ordered GeTe0.5Se0.5 (Pm, monoclinic), N(Te) center, at the chemical potential limit most favorable to the defect by r2SCAN+rVV10 with HSE06 band edges → formation energy with Fermi level in mid gap 1.80 eV
K3PaSn2S6 (C2/m), Pa vacancy, in the growth that favours it most by r2SCAN+rVV10 with HSE06 band edges → formation energy with Fermi level in mid gap 1.88 eV
ZnSiAsP (Cc, monoclinic), Vac(Zn) center, at the chemical potential limit most favorable to the defect by r2SCAN with HSE06 band edges (remark: further charges may be stable) → formation energy with Fermi level in mid gap 1.50 eV
tetragonal Sr2MgWO6, F(O) center, lattice site 8h, frac. coords 0.22 0.29 0, in the growth limit where the defect forms most readily by r2SCAN with HSE06 band edges (remark: further charges may be stable) → formation energy with Fermi level in mid gap -0.56 eV
BaYCuTe3 (Cmcm, orthorhombic), Cu(Y) center, at the chemical potential limit most favorable to the defect by r2SCAN+rVV10 with HSE06 band edges (remark: further charges may be stable) → formation energy with Fermi level in mid gap 0.83 eV
Y3CuO6 (P-1, triclinic), Vac(Y) center, 2i site at (0.39, 0.47, 0.73), in equilibrium with the host's decomposition products by r2SCAN with HSE06 band edges (remark: further charges may be stable) → formation energy with Fermi level in mid gap 3.07 eV
MgSeO3 (Pnma, orthorhombic), Zn(Mg) center, at the chemical potential limit most favorable to the defect by r2SCAN with HSE06 band edges (remark: further charges may be stable) → formation energy with Fermi level in mid gap 0.30 eV
SrCuSeF (P4/nmm, tetragonal), Vac(Se) center, at the chemical potential limit most favorable to the defect by r2SCAN with HSE06 band edges → formation energy with Fermi level in mid gap 2.35 eV